Q: What does PET-OMat-S (machine-learned potential) give for Ni2MnHg (#225)?
A: The lowest optical phonon at the zone centre (negative if imaginary) is 149.5 cm⁻¹.

Task: estimate the DFT (PBEsol) result for SnSiS4 (I-4).
Answer: lowest optical phonon at the zone centre (negative if imaginary) 87.75 cm⁻¹